Computed values

When CCaI$_2$N$_2$Yb (space group Cm) is calculated with r2SCAN+rVV10, the per-atom electron population of the occupied N(2p) states is 4.0, the barycentre of the filled part of the N 2p band referenced to the valence band edge E$_v$ is -6.62 eV, the per-atom electron population of the occupied I(5p) states is 5.5 and the barycentre of the filled part of the I 5p band referenced to the valence band edge E$_v$ is -4.47 eV.

When strontium tin telluride (SrSn$_4$Te$_5$) (space group Immm) is calculated with r2SCAN+rVV10, the per-atom electron population of the occupied Sn(5s) states is 1.9, the barycentre of the filled part of the Sn 5s band referenced to the valence band edge E$_v$ is -6.36 eV, the per-atom electron population of the occupied Sn(5p) states is 1.9, the per-atom electron population of the occupied Te(5s) states is 1.8, the barycentre of the filled part of the Te 5s band referenced to the valence band edge E$_v$ is -11.44 eV and the per-atom electron population of the occupied Te(5p) states is 4.5.

When ordered TiPdCuIn$_{0.5}$Ga$_{0.5}$ (space group P$\bar{4}$m2) is calculated with r2SCAN, the per-atom electron population of the occupied In(5s) states is 1.2, the occupied In 5s band centre relative to E$_F$ is -6.62 eV, the per-atom electron population of the occupied In(5p) states is 2.8, the occupied In 5p band centre relative to E$_F$ is -3.17 eV, the per-atom electron population of the occupied Ga(4s) states is 1.2 and the occupied Ga 4s band centre relative to E$_F$ is -7.28 eV.

When Ba4Si23 (space group Pm-3n) is calculated with r2SCAN, the per-atom electron population of the occupied Ba(5p) states is 6.0, the occupied Ba 5p band centre relative to E$_F$ is -14.49 eV, the per-atom electron population of the occupied Si(3p) states is 3.0 and the occupied Si 3p band centre relative to E$_F$ is -4.62 eV.

When SrAgZn2Ge (space group Imm2) is calculated with r2SCAN, the per-atom electron population of the occupied Ag(4d) states is 9.8, the occupied Ag 4d band centre relative to E$_F$ is -5.09 eV, the per-atom electron population of the occupied Zn(3d) states is 10, the occupied Zn 3d band centre relative to E$_F$ is -7.40 eV, the per-atom electron population of the occupied Ge(4s) states is 1.7 and the occupied Ge 4s band centre relative to E$_F$ is -8.45 eV.

We ran r2SCAN on yttrium ruthenium platinum germanide (Y$_2$RuPt$_3$Ge$_4$) (space group P$\bar{4}$m2) and found that its per-atom electron population of the occupied Ge(4s) states is 1.4, its occupied Ge 4s band centre relative to E$_F$ is -9.53 eV, its per-atom electron population of the occupied Ge(4p) states is 2.9 and its occupied Ge 4p band centre relative to E$_F$ is -4.18 eV.

When ZnAl5S8 (space group F-43m) is calculated with r2SCAN, the per-atom electron population of the occupied Zn(3d) states is 10, the occupied Zn 3d band centre relative to E$_F$ is -9.34 eV, the per-atom electron population of the occupied Al(3p) states is 1.6, the per-atom electron population of the occupied S(3p) states is 4.8 and the occupied S 3p band centre relative to E$_F$ is -5.90 eV.

We ran r2SCAN on lanthanum palladium platinum antimonide (La$_2$Pd$_2$Pt$_5$Sb) (space group P4/mbm) and found that its per-atom electron population of the occupied Pt(5d) states is 9.0, its occupied Pt 5d band centre relative to E$_F$ is -3.15 eV, its per-atom electron population of the occupied Sb(5s) states is 1.6, its occupied Sb 5s band centre relative to E$_F$ is -10.01 eV, its per-atom electron population of the occupied Sb(5p) states is 3.4 and its occupied Sb 5p band centre relative to E$_F$ is -4.01 eV.

We ran r2SCAN on CdCl$_2$F$_2$Tl$_2$ (space group I4/mmm) and found that its per-atom electron population of the occupied Tl(6s) states is 1.9, its barycentre of the filled part of the Tl 6s band referenced to the valence band edge E$_v$ is -2.80 eV, its per-atom electron population of the occupied Tl(6p) states is 0.5, its barycentre of the filled part of the Tl 6p band referenced to the valence band edge E$_v$ is -2.56 eV, its per-atom electron population of the occupied Cd(4d) states is 10 and its barycentre of the filled part of the Cd 4d band referenced to the valence band edge E$_v$ is -6.68 eV.

We ran r2SCAN on manganese rhodium nitride (Mn$_{12}$Rh$_4$N) (space group P2/m) and found that its per-atom electron population of the occupied Mn(3d) states is 5.5, its occupied Mn 3d band centre relative to E$_F$ is -3.35 eV, its per-atom electron population of the occupied Rh(4d) states is 8.5, its occupied Rh 4d band centre relative to E$_F$ is -2.79 eV, its per-atom electron population of the occupied N(2p) states is 4.4 and its occupied N 2p band centre relative to E$_F$ is -6.03 eV.

We ran r2SCAN on barium orthotitanate (space group I4/mmm) and found that its per-atom electron population of the occupied Ba(5p) states is 5.9, its barycentre of the filled part of the Ba 5p band referenced to the valence band edge E$_v$ is -10.64 eV, its per-atom electron population of the occupied Ti(3d) states is 2.0, its barycentre of the filled part of the Ti 3d band referenced to the valence band edge E$_v$ is -2.82 eV, its per-atom electron population of the occupied O(2p) states is 5.2 and its barycentre of the filled part of the O 2p band referenced to the valence band edge E$_v$ is -1.75 eV.

When C$_4$H$_7$I$_2$NS$_2$ (space group Cc) is calculated with r2SCAN+rVV10, the per-atom electron population of the occupied S(3p) states is 4.0, the barycentre of the filled part of the S 3p band referenced to the valence band edge E$_v$ is -2.72 eV, the per-atom electron population of the occupied I(5p) states is 5.1 and the barycentre of the filled part of the I 5p band referenced to the valence band edge E$_v$ is -1.18 eV.

When K$_2$MgO$_6$Se$_2$ (space group R$\bar{3}$m) is calculated with r2SCAN, the per-atom electron population of the occupied K(3p) states is 6.0, the barycentre of the filled part of the K 3p band referenced to the valence band edge E$_v$ is -11.74 eV, the per-atom electron population of the occupied Se(4p) states is 2.2, the barycentre of the filled part of the Se 4p band referenced to the valence band edge E$_v$ is -4.57 eV, the per-atom electron population of the occupied O(2p) states is 5.0 and the barycentre of the filled part of the O 2p band referenced to the valence band edge E$_v$ is -2.28 eV.

We ran r2SCAN on SrAg4Sn2 (space group P42/mnm) and found that its per-atom electron population of the occupied Ag(4d) states is 9.8, its occupied Ag 4d band centre relative to E$_F$ is -4.89 eV, its per-atom electron population of the occupied Sn(5s) states is 1.6, its occupied Sn 5s band centre relative to E$_F$ is -7.42 eV, its per-atom electron population of the occupied Sn(5p) states is 3.5 and its occupied Sn 5p band centre relative to E$_F$ is -2.28 eV.

When Hg2GeSe (space group Pmn21) is calculated with r2SCAN+rVV10, the per-atom electron population of the occupied Hg(5d) states is 10, the occupied Hg 5d band centre relative to E$_F$ is -7.18 eV, the per-atom electron population of the occupied Ge(4s) states is 1.8, the occupied Ge 4s band centre relative to E$_F$ is -7.58 eV, the per-atom electron population of the occupied Ge(4p) states is 2.2 and the per-atom electron population of the occupied Se(4p) states is 4.3.

When protactinium copper silicide (PaCuSi) (space group P6$_3$/mmc) is calculated with r2SCAN, the per-atom electron population of the occupied Pa(6d) states is 3.5, the occupied Pa 6d band centre relative to E$_F$ is -2.51 eV, the per-atom electron population of the occupied Pa(5f) states is 1.4, the occupied Pa 5f band centre relative to E$_F$ is -1.27 eV, the per-atom electron population of the occupied Cu(3d) states is 9.6 and the occupied Cu 3d band centre relative to E$_F$ is -4.01 eV.